Computed values

Q: What does B3LYP-D4/C-PCM with 12 explicit outer waters give for [Ge(C2H4NO2)(OH)5]²⁻(aq) (octahedral, singlet, ligand bound by 1 amine N; ligand, in any protonation state: glycinate)?
A: The average Ge–N(amino) bond distance is 2.119 Å, the d_avg(Ge–OH) is 1.901 Å, the number of solute–H···OH₂ hydrogen bonds to the outer waters is 4 and the total number of HBs accepted from the outer solvating waters is 11.